Task: estimate the ωB97M-V//ωB97X-D3(BJ) result for gaseous RuCl2(CO)2 (name: dicarbonyldichlororuthenium).
Answer: Cl 3p weight in the hole orbital created by vertical ionization 52 %, Ru 4d weight in the hole orbital created by vertical ionization 42 % and root-mean-square (RMS) radius of the orbital from which the electron is removed in vertical ionization 2.0 angstrom

Task: estimate the ωB97M-V//ωB97X-D3(BJ) result for gaseous AlF2Cl (name: chlorodifluoroaluminium).
Answer: Cl 3p weight in the hole orbital created by vertical ionization 91 %, F 2p weight in the hole orbital created by vertical ionization 6 % and root-mean-square (RMS) radius of the orbital from which the electron is removed in vertical ionization 1.3 angstrom

Task: estimate the ωB97M-V//ωB97X-D3(BJ) result for gaseous PCl2Br (name: bromodichlorophosphine).
Answer: Cl 3p weight in the hole orbital created by vertical ionization 30 %, Br 4p weight in the hole orbital created by vertical ionization 28 %, P 3p weight in the hole orbital created by vertical ionization 25 %, P 3s weight in the hole orbital created by vertical ionization 16 % and root-mean-square (RMS) radius of the orbital from which the electron is removed in vertical ionization 2.0 angstrom

Q: What does ωB97M-V//ωB97X-D3(BJ) give for gaseous GeH2FCl (name: chlorofluorogermane)?
A: The Cl 3p weight in the hole orbital created by vertical ionization is 72 %, the H 1s weight in the hole orbital created by vertical ionization is 22 % and the root-mean-square (RMS) radius of the orbital from which the electron is removed in vertical ionization is 1.7 angstrom.

Q: What does ωB97M-V//ωB97X-D3(BJ) give for gaseous BiCl3 (name: bismuth trichloride)?
A: The Cl 3p weight in the hole orbital created by vertical ionization is 73 %, the Bi 6p weight in the hole orbital created by vertical ionization is 13 %, the Bi 6s weight in the hole orbital created by vertical ionization is 12 % and the root-mean-square (RMS) radius of the orbital from which the electron is removed in vertical ionization is 2.3 angstrom.

Q: What does ωB97M-V//ωB97X-D3(BJ) give for gaseous GeCl2(thf) (name: dichloro(tetrahydrofuran)germanium)?
A: The Cl 3p weight in the hole orbital created by vertical ionization is 45 %, the Ge 4s weight in the hole orbital created by vertical ionization is 27 %, the Ge 4p weight in the hole orbital created by vertical ionization is 22 % and the root-mean-square (RMS) radius of the orbital from which the electron is removed in vertical ionization is 2.0 angstrom.

Task: estimate the ωB97M-V//ωB97X-D3(BJ) result for gaseous BCl3(NMe3) (name: trichloro(trimethylamine)boron).
Answer: Cl 3p weight in the hole orbital created by vertical ionization 99 % and root-mean-square (RMS) radius of the orbital from which the electron is removed in vertical ionization 2.1 angstrom

Task: estimate the ωB97M-V//ωB97X-D3(BJ) result for gaseous CuCl(CO) (name: carbonylchlorocopper).
Answer: Cl 3p weight in the hole orbital created by vertical ionization 78 %, Cu 3d weight in the hole orbital created by vertical ionization 18 % and root-mean-square (RMS) radius of the orbital from which the electron is removed in vertical ionization 1.5 angstrom

Task: estimate the ωB97M-V//ωB97X-D3(BJ) result for gaseous Si(GeH3)Cl3 (name: trichloro(germyl)silane).
Answer: Cl 3p weight in the hole orbital created by vertical ionization 44 %, Ge 4p weight in the hole orbital created by vertical ionization 29 %, H 1s weight in the hole orbital created by vertical ionization 8 %, Si 3p weight in the hole orbital created by vertical ionization 8 %, proportion of the orbital vacated on vertical ionisation lying outside the occupied shells of the free atoms 5 % and root-mean-square (RMS) radius of the orbital from which the electron is removed in vertical ionization 2.2 angstrom

Q: What does ωB97M-V//ωB97X-D3(BJ) give for gaseous C2F5Cl (name: chloropentafluoroethane)?
A: The Cl 3p weight in the hole orbital created by vertical ionization is 81 %, the F 2p weight in the hole orbital created by vertical ionization is 11 %, the C 2p weight in the hole orbital created by vertical ionization is 5 % and the root-mean-square (RMS) radius of the orbital from which the electron is removed in vertical ionization is 1.5 angstrom.

Task: estimate the ωB97M-V//ωB97X-D3(BJ) result for gaseous tBuCl (name: tert-butyl chloride).
Answer: Cl 3p weight in the hole orbital created by vertical ionization 80 %, C 2p weight in the hole orbital created by vertical ionization 14 % and root-mean-square (RMS) radius of the orbital from which the electron is removed in vertical ionization 1.6 angstrom

Task: estimate the ωB97M-V//ωB97X-D3(BJ) result for gaseous AlCl(OH)2 (name: chlorodihydroxoaluminium).
Answer: Cl 3p weight in the hole orbital created by vertical ionization 60 %, O 2p weight in the hole orbital created by vertical ionization 38 % and root-mean-square (RMS) radius of the orbital from which the electron is removed in vertical ionization 2.0 angstrom

Q: What does ωB97M-V//ωB97X-D3(BJ) give for gaseous Sn(SiCl3)Cl3 (name: trichloro(trichlorosilyl)tin)?
A: The Cl 3p weight in the hole orbital created by vertical ionization is 69 %, the Si 3p weight in the hole orbital created by vertical ionization is 9 %, the Sn 5p weight in the hole orbital created by vertical ionization is 8 %, the Sn 5s weight in the hole orbital created by vertical ionization is 4 %, the Si 3s weight in the hole orbital created by vertical ionization is 4 % and the proportion of the orbital vacated on vertical ionisation lying outside the occupied shells of the free atoms is 5 %.

Q: What does ωB97M-V//ωB97X-D3(BJ) give for gaseous AsF2Cl (name: chlorodifluoroarsine)?
A: The Cl 3p weight in the hole orbital created by vertical ionization is 44 %, the As 4s weight in the hole orbital created by vertical ionization is 18 %, the As 4p weight in the hole orbital created by vertical ionization is 18 %, the F 2p weight in the hole orbital created by vertical ionization is 18 % and the root-mean-square (RMS) radius of the orbital from which the electron is removed in vertical ionization is 1.8 angstrom.

Q: What does ωB97M-V//ωB97X-D3(BJ) give for gaseous ZrCl4(NCMe) (name: (acetonitrile)tetrachlorozirconium)?
A: The Cl 3p weight in the hole orbital created by vertical ionization is 99 % and the root-mean-square (RMS) radius of the orbital from which the electron is removed in vertical ionization is 2.2 angstrom.

Task: estimate the ωB97M-V//ωB97X-D3(BJ) result for gaseous TiCl2(OMe)2 (name: dichlorodimethoxotitanium).
Answer: Cl 3p weight in the hole orbital created by vertical ionization 50 %, O 2p weight in the hole orbital created by vertical ionization 38 %, H 1s weight in the hole orbital created by vertical ionization 7 % and root-mean-square (RMS) radius of the orbital from which the electron is removed in vertical ionization 2.3 angstrom

Task: estimate the ωB97M-V//ωB97X-D3(BJ) result for gaseous TiF3Cl (name: chlorotrifluorotitanium).
Answer: Cl 3p weight in the hole orbital created by vertical ionization 90 %, F 2p weight in the hole orbital created by vertical ionization 5 %, Ti 3d weight in the hole orbital created by vertical ionization 5 % and root-mean-square (RMS) radius of the orbital from which the electron is removed in vertical ionization 1.3 angstrom

Q: What does ωB97M-V//ωB97X-D3(BJ) give for gaseous GaCl3(NH3) (name: amminetrichlorogallium)?
A: The Cl 3p weight in the hole orbital created by vertical ionization is 100 % and the root-mean-square (RMS) radius of the orbital from which the electron is removed in vertical ionization is 2.4 angstrom.

Q: What does ωB97M-V//ωB97X-D3(BJ) give for gaseous BCl3(py) (name: trichloro(pyridine)boron)?
A: The Cl 3p weight in the hole orbital created by vertical ionization is 100 % and the root-mean-square (RMS) radius of the orbital from which the electron is removed in vertical ionization is 2.1 angstrom.

Task: estimate the ωB97M-V//ωB97X-D3(BJ) result for gaseous IrOCl3 (name: trichlorooxoiridium).
Answer: Cl 3p weight in the hole orbital created by vertical ionization 45 %, Ir 5d weight in the hole orbital created by vertical ionization 44 %, O 2p weight in the hole orbital created by vertical ionization 10 % and root-mean-square (RMS) radius of the orbital from which the electron is removed in vertical ionization 1.9 angstrom

Q: What does ωB97M-V//ωB97X-D3(BJ) give for gaseous Si(SiMe3)Cl3 (name: trichloro(trimethylsilyl)silane)?
A: The Cl 3p weight in the hole orbital created by vertical ionization is 36 %, the Si 3p weight in the hole orbital created by vertical ionization is 34 %, the C 2p weight in the hole orbital created by vertical ionization is 12 %, the Si 3s weight in the hole orbital created by vertical ionization is 7 %, the H 1s weight in the hole orbital created by vertical ionization is 6 % and the proportion of the orbital vacated on vertical ionisation lying outside the occupied shells of the free atoms is 4 %.

Task: estimate the ωB97M-V//ωB97X-D3(BJ) result for gaseous SnCl4(OH2) (name: aquatetrachlorotin).
Answer: Cl 3p weight in the hole orbital created by vertical ionization 99 % and root-mean-square (RMS) radius of the orbital from which the electron is removed in vertical ionization 1.9 angstrom

Task: estimate the ωB97M-V//ωB97X-D3(BJ) result for gaseous GeCl2I (name: dichloroiodogermyl radical).
Answer: Cl 3p weight in the hole orbital created by vertical ionization 26 %, I 5p weight in the hole orbital created by vertical ionization 26 %, Ge 4p weight in the hole orbital created by vertical ionization 24 %, Ge 4s weight in the hole orbital created by vertical ionization 21 % and root-mean-square (RMS) radius of the orbital from which the electron is removed in vertical ionization 2.2 angstrom

Task: estimate the ωB97M-V//ωB97X-D3(BJ) result for gaseous AuCl (name: gold monochloride).
Answer: Cl 3p weight in the hole orbital created by vertical ionization 81 %, Au 5d weight in the hole orbital created by vertical ionization 18 % and root-mean-square (RMS) radius of the orbital from which the electron is removed in vertical ionization 1.5 angstrom